DFT results

Within optB88-vdW, Ni3PtSi4 (No. 36) (shear strain of +2.25% between the [100] and [010] directions) is found to have a N(E) within ~0.4 eV of EF of 0.295 states/eV per atom.

Nb2TaTi3GeSi2 (No. 46) was studied in revTPSS, where its N(E) within ~0.4 eV of EF equals 0.769 states/eV per atom.

Within r2SCAN, Ta3ReS6Se2 (Imm2) (+3% biaxial strain in the (010) plane, other dimensions held) is found to have a N(E) within ~0.4 eV of EF of 0.381 states/eV per atom.

Within PBEsol, AgAlSe2 (Cm) (remark: doubtful: it relaxed to a cell whose proportions differ from the given one's by over 8%) is found to have a N(E) within ~0.4 eV of EF of 0.148 states/eV per atom and a relative energy E_rel (reference: I-42d ordering) of 152.3 meV per atom.